PtNiGe2 (P21/m, #11) by Eliashberg theory (on r2SCAN's linear response, with PBEsol's spin-orbit correction) -> product of λ and the phonons' mean square energy in r2SCAN, with any correction for spin-orbit coupling 102 meV², logarithmic mean energy of the phonons that couple in r2SCAN, with any correction for spin-orbit coupling 13.8 meV
Pt2Rh5 (I4/mmm, #139) by Eliashberg theory (on r2SCAN's linear response, with PBEsol's spin-orbit correction) -> product of λ and the phonons' mean square energy in r2SCAN, with any correction for spin-orbit coupling 168 meV², logarithmic mean energy of the phonons that couple in r2SCAN, with any correction for spin-orbit coupling 18.0 meV
tetragonal SnP by Eliashberg theory (on r2SCAN's linear response, with PBEsol's spin-orbit correction) -> product of λ and the phonons' mean square energy in r2SCAN, with any correction for spin-orbit coupling 190 meV², logarithmic mean energy of the phonons that couple in r2SCAN, with any correction for spin-orbit coupling 18.2 meV
Sc5As4S (Immm, #71) by DFT (r2SCAN) -> product of λ and the phonons' mean square energy in r2SCAN, with any correction for spin-orbit coupling 118 meV², logarithmic mean energy of the phonons that couple in r2SCAN, with any correction for spin-orbit coupling 24.9 meV
ZnNi2Sc2 (Immm, #71) by DFT (r2SCAN) -> product of λ and the phonons' mean square energy in r2SCAN, with any correction for spin-orbit coupling 141 meV², logarithmic mean energy of the phonons that couple 18.2 meV
CuTl2P (R3m) by Eliashberg theory (on r2SCAN's linear response, with PBEsol's spin-orbit correction) -> product of λ and the phonons' mean square energy in r2SCAN, with any correction for spin-orbit coupling 118 meV², logarithmic mean energy of the phonons that couple in r2SCAN, with any correction for spin-orbit coupling 6.8 meV
CuTiSi (Pnma, #62) by DFT (r2SCAN) -> product of λ and the phonons' mean square energy in r2SCAN, with any correction for spin-orbit coupling 218 meV², logarithmic mean energy of the phonons that couple in r2SCAN, with any correction for spin-orbit coupling 23.7 meV
hexagonal Ta2N (P-31m, #162) by Eliashberg theory (on r2SCAN's linear response, with PBEsol's spin-orbit correction) -> product of λ and the phonons' mean square energy in r2SCAN, with any correction for spin-orbit coupling 274 meV², logarithmic mean energy of the phonons that couple in r2SCAN, with any correction for spin-orbit coupling 16.6 meV
cubic perovskite NbBaO3 by DFT (r2SCAN) -> product of λ and the phonons' mean square energy in r2SCAN, with any correction for spin-orbit coupling 474 meV², logarithmic mean energy of the phonons that couple in r2SCAN, with any correction for spin-orbit coupling 38.2 meV, thermodynamic critical field at 0 K 0 mT
Ti4AlN3 (P63/mmc, #194) by DFT (r2SCAN) -> product of λ and the phonons' mean square energy in r2SCAN, with any correction for spin-orbit coupling 240 meV², logarithmic mean energy of the phonons that couple in r2SCAN, with any correction for spin-orbit coupling 36.3 meV
La3As2Cl (Immm, #71) by DFT (r2SCAN) -> product of λ and the phonons' mean square energy in r2SCAN, with any correction for spin-orbit coupling 70 meV², logarithmic mean energy of the phonons that couple 13.4 meV
D023 Al3Zr (I4/mmm, #139) by DFT (r2SCAN) -> product of λ and the phonons' mean square energy in r2SCAN, with any correction for spin-orbit coupling 161 meV², logarithmic mean energy of the phonons that couple in r2SCAN, with any correction for spin-orbit coupling 26.5 meV
Ca (Im-3m) by DFT (r2SCAN) -> product of λ and the phonons' mean square energy in r2SCAN, with any correction for spin-orbit coupling 29 meV², logarithmic mean energy of the phonons that couple in r2SCAN, with any correction for spin-orbit coupling 7.5 meV
BiHg3Cs (Cmcm, #63) by Eliashberg theory (on r2SCAN's linear response, with PBEsol's spin-orbit correction) -> product of λ and the phonons' mean square energy in r2SCAN, with any correction for spin-orbit coupling 20 meV², logarithmic mean energy of the phonons that couple in r2SCAN, with any correction for spin-orbit coupling 4.0 meV
W5Ta6Ti (Immm, #71) by Eliashberg theory (on r2SCAN's linear response, with PBEsol's spin-orbit correction) -> product of λ and the phonons' mean square energy in r2SCAN, with any correction for spin-orbit coupling 144 meV², logarithmic mean energy of the phonons that couple 16.5 meV
Sc3S4 (I4/mmm, #139) by DFT (r2SCAN) -> product of λ and the phonons' mean square energy in r2SCAN, with any correction for spin-orbit coupling 218 meV², logarithmic mean energy of the phonons that couple 26.7 meV
AuMgY (P-62m, #189) by Eliashberg theory (on r2SCAN's linear response, with PBEsol's spin-orbit correction) -> product of λ and the phonons' mean square energy in r2SCAN, with any correction for spin-orbit coupling 84 meV², logarithmic mean energy of the phonons that couple 10.9 meV
BiSr3O (Pm-3m, #221) by Eliashberg theory (on r2SCAN's linear response, with PBEsol's spin-orbit correction) -> product of λ and the phonons' mean square energy in r2SCAN, with any correction for spin-orbit coupling 99 meV², logarithmic mean energy of the phonons that couple in r2SCAN, with any correction for spin-orbit coupling 10.4 meV
Tl5Pd6Ba3 (Immm, #71) by Eliashberg theory (on r2SCAN's linear response, with PBEsol's spin-orbit correction) -> product of λ and the phonons' mean square energy in r2SCAN, with any correction for spin-orbit coupling 35 meV², logarithmic mean energy of the phonons that couple in r2SCAN, with any correction for spin-orbit coupling 6.5 meV
AlLa (Cmcm, #63) by DFT (r2SCAN) -> product of λ and the phonons' mean square energy in r2SCAN, with any correction for spin-orbit coupling 61 meV², logarithmic mean energy of the phonons that couple in r2SCAN, with any correction for spin-orbit coupling 12.5 meV, thermodynamic critical field at 0 K 0 mT
Pr4As3Se (Cmmm) by DFT (r2SCAN) -> product of λ and the phonons' mean square energy in r2SCAN, with any correction for spin-orbit coupling 64 meV², logarithmic mean energy of the phonons that couple in r2SCAN, with any correction for spin-orbit coupling 15.9 meV
δ-InNi (Pm-3m, #221) by DFT (r2SCAN) -> product of λ and the phonons' mean square energy in r2SCAN, with any correction for spin-orbit coupling 61 meV², logarithmic mean energy of the phonons that couple in r2SCAN, with any correction for spin-orbit coupling 11.0 meV
Hf2N (Pnnm, #58) by Eliashberg theory (on r2SCAN's linear response, with PBEsol's spin-orbit correction) -> product of λ and the phonons' mean square energy in r2SCAN, with any correction for spin-orbit coupling 445 meV², logarithmic mean energy of the phonons that couple in r2SCAN, with any correction for spin-orbit coupling 21.8 meV
Nb4BaO6 (P4/mmm, #123) by DFT (r2SCAN) -> product of λ and the phonons' mean square energy in r2SCAN, with any correction for spin-orbit coupling 352 meV², logarithmic mean energy of the phonons that couple in r2SCAN, with any correction for spin-orbit coupling 29.5 meV, thermodynamic critical field at 0 K 0 mT